First-principles data

According to r2SCAN on r2SCAN+rVV10 geometries, intact adsorbed ZnEt2 on clean (110) surface of molybdenum (adsorbed at a surface density of 0.89 × 10¹⁴ per cm²) (remark: at best metastable, as a reacted form is lower) has an adsorbate-modified work function of 4.13 eV.

At the HSE06 level, the F_O–B_Mg pair in rock salt MgO (minimum-energy configuration at every charge state) (remark: the supercell may bias an open shell's anisotropy; not checked against measurements) shows a biaxial strain coefficient of the defect formation energy ((001) plane, tensile positive), lowest value over all orientations, charge state +1, Fermi energy at the valence-band edge of -74 meV/%, a (dE_f/dε_∥)_max over orientations, (001) biaxial strain, tension positive, q = +1, EF = E_VBM of -28 meV/%, a rate of change of the formation energy with uniaxial-stress tensile strain along [110], q = +1, Fermi energy at the valence band edge, lowest value over orientations of -68 meV/% and a strain coefficient of the formation energy (tension positive) for uniaxial loading along [110] with free lateral relaxation, most positive over orientations, charge +1, Fermi level at EV of 15 meV/%.

At the RPBE on r2SCAN geometries level, a PKA on the Si sublattice of cubic ordered Si0.5Ge0.5 (space group F-43m) (individual trajectory, 144-atom cell, T = 0 K, struck atom bound to 4 Ge atoms and given 9.95 eV of kinetic energy, directed about 3° from [-1-1-1] and 68° from the direction of a bonding partner, Ge atom 4.1 Å forward along the recoil axis at a lateral offset of 2.1 Å) (remark: not checked against measurements) shows a trajectory maximum of E_pot − E_pot(perfect crystal) of 7.01 eV.

According to unimolecular rate theory on ωB97M(2)//PBE0-D3(BJ), gaseous Ru(cod)(CO)3 (10 Pa in 100 Pa of N2, cod: 1,5-cyclooctadiene) (remark: the same calculation in ωB97M-V missed its lab check on main-group rates; faster routes may be missing) has a log₁₀ k_uni,tot (s⁻¹), upper bound for one-step decomposition at T = 100 °C of -2.0, a log₁₀ k_uni,tot (s⁻¹), upper bound for one-step decomposition at T = 200 °C of 2.2, a log₁₀ k_uni,tot (s⁻¹), upper bound for one-step decomposition at T = 300 °C of 5.0, a log₁₀ k_uni,tot (s⁻¹), upper bound for one-step decomposition at T = 400 °C of 6.4 and a temperature at which the upper bound on the total single-step unimolecular decomposition rate constant reaches 0.01 s⁻¹ of 100 °C.